Calculated properties

MACE-MPA-0 (machine-learned potential) run on trigonal CdMnTe2(11-20) surface (P3m1), 9.0 Å thick (remark: not the ground state) finished: specific surface energy = 0.24 J/m^2
r2SCAN run on orthorhombic MnNi2Ge2(001) surface (Cmcm), 4.8 Å thick (remark: doubtful: it includes the strain energy of another functional's geometry) finished: specific surface energy = 0.80 J/m^2
r2SCAN run on trigonal Ta2NbC3(10-10) surface (P-3m1), 5.4 Å thick (remark: doubtful: it includes the strain energy of another functional's geometry) finished: specific surface energy = 3.36 J/m^2
RPBE run on B1 ScN(110) surface, 6.3 Å thick (remark: doubtful: it includes the strain energy of another functional's geometry) finished: specific surface energy = 2.46 J/m^2
PBEsol run on rhombohedral NiGe(11-20) surface (R-3m), 7.0 Å thick finished: specific surface energy = 1.03 J/m^2
r2SCAN run on Be (P63/mmc), (11-20) surface, 13.6 Å film (remark: doubtful: it includes the strain energy of another functional's geometry) finished: specific surface energy = 2.16 J/m^2; vs measured: Be (hcp, P63/mmc): mean surface energy 1 J/m²
MACE-MPA-0+D3(BJ) (machine-learned potential) run on monoclinic CdSbS2Br(010) surface (C2/m), 5.9 Å thick finished: specific surface energy = 0.64 J/m^2
WC run on LiZnP (F-43m), (110) surface, 6.1 Å film finished: specific surface energy = 0.80 J/m^2
optB88-vdW run on trigonal Ti2HfCN2(10-10) surface (P-3m1), 10.7 Å thick (remark: doubtful: it includes the strain energy of another functional's geometry) finished: specific surface energy = 3.22 J/m^2
LDA run on orthorhombic Fe3PtNi2(100) surface (Cmmm), 5.5 Å thick (remark: doubtful: it includes the strain energy of another functional's geometry) finished: specific surface energy = 3.16 J/m^2
PBEsol run on hexagonal MoOs(11-20) surface (P-6m2), 8.3 Å thick finished: specific surface energy = 3.21 J/m^2
revPBE run on orthorhombic Hf2NbN3(001) surface (Immm), 14.2 Å thick (remark: doubtful: it includes the strain energy of another functional's geometry) finished: specific surface energy = 2.55 J/m^2
PET-OMat-S (machine-learned potential) run on nickeline (NiAs) (P6_3/mmc), (11-20) facet, 5.4 Å thick finished: specific surface energy = 0.99 J/m^2
PET-MAD-S 1.6 (machine-learned potential) run on hexagonal YSeH(11-20) surface (P-6m2), 5.7 Å thick finished: specific surface energy = 1.19 J/m^2
WC run on rhombohedral Bi (R-3m), (0001) surface, 11.6 Å film (remark: doubtful: it includes the strain energy of another functional's geometry) finished: specific surface energy = 0.32 J/m^2; vs measured: Bi (phase not stated): mean surface energy 0.501 J/m² (509 to 518 K)
LDA run on rhombohedral TlSbPBr(11-20) surface (R3m), 4.0 Å thick (remark: doubtful: it includes the strain energy of another functional's geometry) finished: specific surface energy = 0.38 J/m^2
revPBE run on tetragonal Cd2SSe(110) surface (P4/mmm), 5.5 Å thick (remark: doubtful: it includes the strain energy of another functional's geometry) finished: specific surface energy = 0.01 J/m^2
SevenNet-l3i5 (machine-learned potential) run on trigonal InAlSb2(11-20) surface (P3m1), 4.5 Å thick finished: specific surface energy = 0.33 J/m^2
PBEsol run on tetragonal HfNbC2(110) surface (P4/mmm), 4.5 Å thick finished: specific surface energy = 1.95 J/m^2
PBE run on orthorhombic GeSc2SeTe3(010) surface (Imm2), 8.7 Å thick (remark: doubtful: it includes the strain energy of another functional's geometry) finished: specific surface energy = 0.27 J/m^2
LDA (VWN) run on tetragonal CdIn(110) surface (P4/nmm), 6.7 Å thick (remark: doubtful: it includes the strain energy of another functional's geometry) finished: specific surface energy = 0.65 J/m^2
PBEsol run on monoclinic WMoC(001) surface (P2_1/c), 9.1 Å thick finished: specific surface energy = 3.49 J/m^2
PBEsol run on CsCl-type CsI (Pm-3m), (110) surface, 16.5 Å film (remark: doubtful: it includes the strain energy of another functional's geometry) finished: specific surface energy = 0.13 J/m^2
MACE-MPA-0 (machine-learned potential) run on orthorhombic Pb4SnS5(010) surface (Immm), 8.7 Å thick finished: specific surface energy = 0.25 J/m^2
PBEsol run on trigonal Sr2MgH6(10-10) surface (P-3m1), 9.4 Å thick finished: specific surface energy = 0.74 J/m^2
PBE run on orthorhombic Co4Cu(001) surface (Immm), 12.2 Å thick (remark: doubtful: it includes the strain energy of another functional's geometry) finished: specific surface energy = 2.83 J/m^2
PET-OMat-S (machine-learned potential) run on zinc-blende AlAs (F-43m), (110) surface, 18.2 Å film finished: specific surface energy = 0.71 J/m^2
EAM (force field) run on bcc Ta(110) surface, 13.9 Å thick finished: specific surface energy = 1.97 J/m^2; vs measured: Ta (Im-3m): mean surface energy 2.5 J/m² (solid at melting point)
PET-OMAD-S (machine-learned potential) run on rhombohedral Mg(11-20) surface (R-3m), 9.6 Å thick finished: specific surface energy = 0.78 J/m^2; vs measured: Mg (P63/mmc): mean surface energy 0.79 J/m²
MACE-MPA-0 (machine-learned potential) run on orthorhombic TiVSi4(010) surface (Amm2), 5.2 Å thick finished: specific surface energy = 1.91 J/m^2
optB88-vdW run on MnP-type PtSi(100) surface, 11.2 Å thick (remark: doubtful: it includes the strain energy of another functional's geometry) finished: specific surface energy = 1.58 J/m^2
PET-OMat-S (machine-learned potential) run on tetragonal Mo5As4(110) surface (I4/m), 20.5 Å thick finished: specific surface energy = 0.84 J/m^2